First-principles data

crystal; case; functional; remark; result
surface reaction SiHCH3* → SiCH3* + H* on the Ni-terminated δ-Ni2Si(100) surface (axes b < a < c); -; harmonic transition-state theory on rev-vdW-DF2; this method missed its lab check on barriers; "log10 of the forward rate constant in s⁻¹ at 200 °C 10.7; log10 of the forward rate constant in s⁻¹ at 300 °C 11.2; log10 of the forward rate constant in s⁻¹ at 400 °C 11.6; log10 of the reverse rate constant in s⁻¹ at 300 °C, per site at unit coverages 11.5"
SiSiSi* dissociation to Si2* + Si* at the (321) surface of molybdenum; -; harmonic transition-state theory on RPBE//rev-vdW-DF2; an adsorbate's atoms are at most weakly bonded to each other; "log10 of the forward rate constant in s⁻¹ at 200 °C 8.5; log10 of the forward rate constant in s⁻¹ at 300 °C 9.3; log10 of the forward rate constant in s⁻¹ at 400 °C 9.8; log10 of the reverse rate constant in s⁻¹ at 300 °C, per site at unit coverages 8.5"
surface reaction OH(ads) → H(ads) + O(ads) on Ni/Si-terminated NiSi(111); -; harmonic transition-state theory on rev-vdW-DF2; this method missed its lab check on barriers; "log10 of the forward rate constant in s⁻¹ at 200 °C 3.9; log10 of the forward rate constant in s⁻¹ at 300 °C 5.3; log10 of the forward rate constant in s⁻¹ at 400 °C 6.3; log10 of the reverse rate constant in s⁻¹ at 300 °C, per site at unit coverages 1.1"
fragmentation of surface-bound Al(CH3CH(CH2)CH3)F2 into AlF2 and CH3CH(CH2)CH3 adsorbates on the aluminum-terminated (110) facet of Al3Ta; -; harmonic transition-state theory on rev-vdW-DF2; "this method missed its lab check on barriers; an earlier saddle may be higher"; "log10 of the forward rate constant in s⁻¹ at 200 °C 2.3; log10 of the forward rate constant in s⁻¹ at 300 °C 4.1; log10 of the forward rate constant in s⁻¹ at 400 °C 5.4; log10 of the reverse rate constant in s⁻¹ at 300 °C, per site at unit coverages 10.4; log10 of the reactive sticking probability at 300 °C 0.0"
AlH2(CH3)* → AlH2* + CH3* on Al/Co-terminated CoAl(110); -; harmonic transition-state theory on r2SCAN+rVV10//rev-vdW-DF2; "the same calculation in rev-vdW-DF2 missed its lab check on barriers; no saddle, as the path falls straight to the products; the slab's lower magnetic state isn't used"; "log10 of the forward rate constant in s⁻¹ at 200 °C -1.2; log10 of the forward rate constant in s⁻¹ at 300 °C 1.0; log10 of the forward rate constant in s⁻¹ at 400 °C 2.5; log10 of the reverse rate constant in s⁻¹ at 300 °C, per site at unit coverages 7.5; log10 of the reactive sticking probability at 300 °C 0.0"
SiHI2(ads) → SiI2(ads) + H(ads) on Si-terminated CoSi2(111); -; harmonic transition-state theory on optB88-vdW//rev-vdW-DF2; the same calculation in rev-vdW-DF2 missed its lab check on barriers; "log10 of the forward rate constant in s⁻¹ at 200 °C 9.3; log10 of the forward rate constant in s⁻¹ at 300 °C 9.9; log10 of the forward rate constant in s⁻¹ at 400 °C 10.3; log10 of the reverse rate constant in s⁻¹ at 300 °C, per site at unit coverages 8.5"
formation of one Al adatom and one surface-bound acac ligand from Al(acac) adsorbed on Ni(111); acac: acetylacetonate; harmonic transition-state theory on RPBE//rev-vdW-DF2; -; "log10 of the forward rate constant in s⁻¹ at 200 °C -18.5; log10 of the forward rate constant in s⁻¹ at 300 °C -13.3; log10 of the forward rate constant in s⁻¹ at 400 °C -9.6; log10 of the reverse rate constant in s⁻¹ at 300 °C, per site at unit coverages 10.5"
reaction Me-amd* + O* → CH3NC(CH3)NCH2* + OH* on Rh(111); Me-amd: N,N'-dimethylacetamidinate; harmonic transition-state theory on optB88-vdW//rev-vdW-DF2; the same calculation in rev-vdW-DF2 missed its lab check on barriers; "log10(k_f/s⁻¹) at 200 °C, per site at unit coverages 0.8; log10(k_f/s⁻¹) at 300 °C, per site at unit coverages 2.9; log10(k_f/s⁻¹) at 400 °C, per site at unit coverages 4.4; log10 of the reverse rate constant in s⁻¹ at 300 °C, per site at unit coverages 2.4"
cyclo[CCCH2CHCCHCH2CH](ads) + O(ads) → cyclo[CCCH2CHCCCH2CH](ads) + OH(ads) on Ir(111); -; harmonic transition-state theory on RPBE//rev-vdW-DF2; a much lower path may exist; "log10(k_f/s⁻¹) at 200 °C, per site at unit coverages -0.6; log10(k_f/s⁻¹) at 300 °C, per site at unit coverages 1.9; log10(k_f/s⁻¹) at 400 °C, per site at unit coverages 3.6; log10 of the reverse rate constant in s⁻¹ at 300 °C, per site at unit coverages 2.9"
the reaction SiClCH3* → CH3* + SiCl* on Ru(0001); -; harmonic transition-state theory on r2SCAN+rVV10//rev-vdW-DF2; the same calculation in rev-vdW-DF2 missed its lab check on barriers; "log10 of the forward rate constant in s⁻¹ at 200 °C 5.5; log10 of the forward rate constant in s⁻¹ at 300 °C 6.7; log10 of the forward rate constant in s⁻¹ at 400 °C 7.6; log10 of the reverse rate constant in s⁻¹ at 300 °C, per site at unit coverages 5.2"
reaction cyclo[CCCHCHCH]* → CHCHCCCH* on Co/Si-terminated CoSi(100) precovered with 16.2 Si per nm²; 1.17 nm² cell; harmonic transition-state theory on r2SCAN+rVV10//rev-vdW-DF2; "the same calculation in rev-vdW-DF2 missed its lab check on clean surfaces' barriers; the surface itself rearranges; the layer rearranges into a lower form than its reference; the barrier may be far too high, as the path may not begin at the reactant's lowest pose; the layer is metastable; the slab's lower magnetic state isn't used"; "log10 of the forward rate constant in s⁻¹ at 200 °C -17.7; log10 of the forward rate constant in s⁻¹ at 300 °C -12.4; log10 of the forward rate constant in s⁻¹ at 400 °C -8.7"
breakdown of CHCHCHCH already adsorbed on Al-terminated θ-CuAl2(001) into co-products CHCHCH* and CH*; -; harmonic transition-state theory on RPBE//rev-vdW-DF2; -; "log10 of the forward rate constant in s⁻¹ at 200 °C 1.8; log10 of the forward rate constant in s⁻¹ at 300 °C 3.8; log10 of the forward rate constant in s⁻¹ at 400 °C 5.3; log10 of the reverse rate constant in s⁻¹ at 300 °C, per site at unit coverages -2.8"
transfer of the acetylacetonate ligand from adsorbed Al(acac)I to the Al/Rh-terminated RhAl(110) surface to give adsorbed AlI; acac: acetylacetonate; harmonic transition-state theory on rev-vdW-DF2; "this method missed its lab check on barriers; a pose with a barely broken bond is lower"; "log10 of the forward rate constant in s⁻¹ at 200 °C -4.7; log10 of the forward rate constant in s⁻¹ at 300 °C -1.6; log10 of the forward rate constant in s⁻¹ at 400 °C 0.6"
SiO* dissociation to O* + Si* over Si-terminated Mo3Si(110); -; harmonic transition-state theory on rev-vdW-DF2; this method missed its lab check on barriers; "log10 of the forward rate constant in s⁻¹ at 200 °C 4.9; log10 of the forward rate constant in s⁻¹ at 300 °C 6.2; log10 of the forward rate constant in s⁻¹ at 400 °C 7.1; log10 of the reverse rate constant in s⁻¹ at 300 °C, per site at unit coverages 7.7; log10 of the reactive sticking probability at 300 °C 0.0"
reaction Al(CH3CH(CH2)CH3)2(EtCp)* → Al(CH3CH(CH2)CH3)(EtCp)* + CH3CH(CH2)CH3* on Al/Ni-terminated NiAl(110); -; harmonic transition-state theory on r2SCAN+rVV10//rev-vdW-DF2; the same calculation in rev-vdW-DF2 missed its lab check on barriers; "log10 of the forward rate constant in s⁻¹ at 200 °C 11.3; log10 of the forward rate constant in s⁻¹ at 300 °C 11.5; log10 of the forward rate constant in s⁻¹ at 400 °C 11.6; log10 of the reverse rate constant in s⁻¹ at 300 °C, per site at unit coverages 7.0; log10 of the reactive sticking probability at 300 °C 0.0"
cyclo[CCHCH(O)CHCHCH]* → cyclo[CCH(O)CHCCHCH]* + H* on W(110); -; harmonic transition-state theory on rev-vdW-DF2; this method missed its lab check on barriers; "log10 of the forward rate constant in s⁻¹ at 200 °C 3.0; log10 of the forward rate constant in s⁻¹ at 300 °C 4.7; log10 of the forward rate constant in s⁻¹ at 400 °C 6.0; log10 of the reverse rate constant in s⁻¹ at 300 °C, per site at unit coverages 5.2"
reaction Si2Cl6* → 2 SiCl3* on Si-terminated NbSi2(10-12) precovered with 3.9 CH3O per nm²; 1.53 nm² cell; harmonic transition-state theory on optB88-vdW//rev-vdW-DF2; "the same calculation in rev-vdW-DF2 missed its lab check on clean surfaces' barriers; the surface itself rearranges; the layer rearranges into a higher form than its reference, and a lower one may exist; an adsorbed state may be short-lived; only an estimate, as no saddle converged; may be too fast, as any rise to the separated fragments isn't counted"; "log10 of the forward rate constant in s⁻¹ at 200 °C 3.6; log10 of the forward rate constant in s⁻¹ at 300 °C 5.2; log10 of the forward rate constant in s⁻¹ at 400 °C 6.3"
dissociation of adsorbed Si2 into 2 adsorbed Si atoms on Al/Sc-terminated Al3Sc(111); -; harmonic transition-state theory on optB88-vdW//rev-vdW-DF2; "the same calculation in rev-vdW-DF2 missed its lab check on barriers; the saddle has no imaginary mode on a rigid slab; the barrier may be too low, as DFT didn't follow the whole path"; "log10 of the forward rate constant in s⁻¹ at 200 °C 11.3; log10 of the forward rate constant in s⁻¹ at 300 °C 11.5; log10 of the forward rate constant in s⁻¹ at 400 °C 11.7; log10 of the reverse rate constant in s⁻¹ at 300 °C, per site at unit coverages 6.0"
reaction Al(CH3)3Cl* → Al(CH3)2Cl* + CH3* on Al-terminated γ-TiAl(110); -; harmonic transition-state theory on RPBE//rev-vdW-DF2; -; "log10 of the forward rate constant in s⁻¹ at 200 °C 7.1; log10 of the forward rate constant in s⁻¹ at 300 °C 8.0; log10 of the forward rate constant in s⁻¹ at 400 °C 8.6; log10 of the reverse rate constant in s⁻¹ at 300 °C, per site at unit coverages 4.8"
reaction chain-C6* → CCCC* + C2* on Si-terminated IrSi(011) (axes b < a < c); chain-C6: a chain of bare carbon atoms; harmonic transition-state theory on r2SCAN+rVV10//rev-vdW-DF2; the same calculation in rev-vdW-DF2 missed its lab check on barriers; "log10 of the forward rate constant in s⁻¹ at 200 °C -4.5; log10 of the forward rate constant in s⁻¹ at 300 °C -1.5; log10 of the forward rate constant in s⁻¹ at 400 °C 0.6; log10 of the reverse rate constant in s⁻¹ at 300 °C, per site at unit coverages 1.5"
CH3N* dissociation to CH3* + N* over Si-terminated HfSi(210) (lattice constants b < c < a); -; harmonic transition-state theory on optB88-vdW//rev-vdW-DF2; the same calculation in rev-vdW-DF2 missed its lab check on barriers; "log10 of the forward rate constant in s⁻¹ at 200 °C -3.1; log10 of the forward rate constant in s⁻¹ at 300 °C -0.2; log10 of the forward rate constant in s⁻¹ at 400 °C 1.8; log10 of the reverse rate constant in s⁻¹ at 300 °C, per site at unit coverages 1.8"
loss of one H from BH2OC(CF3)(CHC(CF3)(O))* to form BHOC(CF3)(CHC(CF3)(O))* and H* on copper (111); -; harmonic transition-state theory on r2SCAN+rVV10//rev-vdW-DF2; the same calculation in rev-vdW-DF2 missed its lab check on barriers; "log10 of the forward rate constant in s⁻¹ at 200 °C 11.3; log10 of the forward rate constant in s⁻¹ at 300 °C 11.7; log10 of the forward rate constant in s⁻¹ at 400 °C 12.0; log10 of the reverse rate constant in s⁻¹ at 300 °C, per site at unit coverages 10.7; log10 of the reactive sticking probability at 300 °C 0.0"
reaction Al(CH3CH(CH2)CH3)3Cl* + TiCpCl2* → Al(CH3CH(CH2)CH3)2Cl* + Ti(CH3CH(CH2)CH3)CpCl2* on Al-terminated Al3Ti(110); -; harmonic transition-state theory on RPBE//rev-vdW-DF2; further bonds break past the saddle; "log10(k_f/s⁻¹) at 200 °C, per site at unit coverages -10.9; log10(k_f/s⁻¹) at 300 °C, per site at unit coverages -7.0; log10(k_f/s⁻¹) at 400 °C, per site at unit coverages -4.2; log10 of the reverse rate constant in s⁻¹ at 300 °C, per site at unit coverages 2.6"
the reaction Ti(N(CH3)2)2(NH)Cl2* → Ti(N(CH3)2)2(HCl)NCl* on N/Ti-terminated TiN(100); -; harmonic transition-state theory on RPBE//rev-vdW-DF2; -; "log10 of the forward rate constant in s⁻¹ at 200 °C -3.8; log10 of the forward rate constant in s⁻¹ at 300 °C -0.8; log10 of the forward rate constant in s⁻¹ at 400 °C 1.4; log10(k_rev/s⁻¹) at 300 °C 12.1"